When an N vacancy with added Cl near the interface of Si3N4 on the polar faces of Al0.25Ga0.75N (1.2 Å into the a-Si3N4 layer from interface 1 with the (0001) metal face of Al0.25Ga0.75N) is calculated with TASK (remark: one site in one model; includes a wider rearrangement of the stack; the same calculation in HSE06 missed its lab check), the thermodynamic charge-state transition energy (+2/0) from the valence band top of Al0.25Ga0.75N is 2.90 eV.

We ran DFT (r2SCAN) on V_Al near the interfaces of SiO2 on polar-terminated Al0.25Ga0.75N (1.4-Å depth in Al0.25Ga0.75N relative to interface 2, (000-1) (N-polar) Al0.25Ga0.75N face adjoining SiO2, bonded to 4 N atoms) (remark: one site in one model; a metastable level in HSE06; the defect moves or rebonds away from this site; includes a wider rearrangement of the stack; the same calculation in HSE06 missed its lab check) and found that its thermodynamic charge-state transition energy (+1/-1) from the valence band top of Al0.25Ga0.75N is 1.22 eV.

We ran HISS on nitrogen on the oxygen site near the Al2O3/Al0.25Ga0.75N(0001) interface (a-Al2O3/Al0.25Ga0.75N(0001) (Ga face) interface 1, site in the a-Al2O3 1.0 Å from the interface, 2 Al + 1 Ga neighbours) (remark: one site in one model; a metastable level in HSE06; not converged with the cell's size; the same calculation in HSE06 missed its lab check) and found that its thermodynamic charge-state transition energy (+1/0) from the valence band top of Al0.25Ga0.75N is 1.19 eV.